We ran HSE06 on a near-interface F-decorated C_Si defect in the polar-face SiO$_{2}$/4H-SiC stack (5.8 Å from the SiO$_{2}$/4H-SiC(0001) Si-face interface (interface 1), on the 4H-SiC side) (remark: one site in one model; this method missed its lab check) and found that its isotropic hyperfine constant a$_{iso}$ for C$\bar{1}$3 on the atom carrying the most spin, charge state +2 is 159.8 MHz.